Computed values

Within HSE06, the cesium copper protactinium telluride CsCuPaTe4 [P2_1/m] is found to have a calculated band-gap energy (incl. SOC) of 0.00 eV. Within r2SCAN, BaMg2Au2Sn2 intermetallic [R-3m] is found to have a N(E_F) including spin-orbit coupling of 0.25 per eV per atom.